First-principles data

PtPdSe2O6 [#2], uniaxial strain ∥ [001]: -3%, transverse dimensions constant by rSCAN → theoretical band gap 1.16 eV
Sc3HfCd4 [P4/mmm], on the lattice of Sc3HfZn4 by r2SCAN → theoretical band gap 0.00 eV
CrNa3O4 [#121] by LDA+U → theoretical band gap 1.17 eV
Nb4Ti [#12], uniaxial strain ∥ [100]: +1.6%, transverse dimensions constant by TASK → theoretical band gap 0.00 eV
SnBa2O2S2 [#11] by GW (G₀W₀@r2SCAN) → theoretical band gap 4.10 eV
PbSn3Au2Sr3 [#1], Cm atomic arrangement with 33% mixed pairs by HSEsol → theoretical band gap 0.00 eV
MoHfSe3Te [#156] by PBEsol+DMFT → theoretical band gap 0.00 eV
Bi2CdGa [#225] by LAK → theoretical band gap 0.00 eV
TaSn2Sc3Ca3O14 [#150] by HSE06 → theoretical band gap 4.70 eV
Cd2BeTe2Se [#8] by HSE06 → theoretical band gap 1.65 eV
C14H10N2 [#14] by B3PW91 → theoretical band gap 3.79 eV
Tl2SbBi [#46] by r2SCAN → theoretical band gap 0.00 eV
W4TiSi3C8 [#156] by HSE06 → theoretical band gap 0.00 eV
AlLa2Si2 [#71], cell parameters taken from Sc2AlSi2 by GAM → theoretical band gap 0.00 eV
W3Mo3Ni2 [P4mm], +1.5% shear strain between [001] and [110] by HSE06 → theoretical band gap 0.00 eV
tetragonal perovskite potassium niobate, +3.6% shear, axes [110] and [001] by LDA → theoretical band gap 1.55 eV